Simulation summary

Q: What does r2SCAN+rVV10 give for CuAu-I In<sub>0.5</sub>Al<sub>0.5</sub>As?
A: The 1D u<sub>rms</sub>(In) at 0 K is 0.041 angstrom, the 1D u<sub>rms</sub>(Al) at 0 K is 0.053 angstrom and the 1D u<sub>rms</sub>(As) at 0 K is 0.042 angstrom.

Task: estimate the r²SCAN result for Ti 2p core electrons in D019 Ti<sub>3</sub>In (reference: titanium, in space group 194).
Answer: binding energy below the Fermi energy 453.57 eV, chemical shift of the core level -0.23 eV, initial-state term of the binding energy shift ΔE<sub>B</sub> -0.14 eV and screening contribution to ΔE<sub>B</sub> -0.08 eV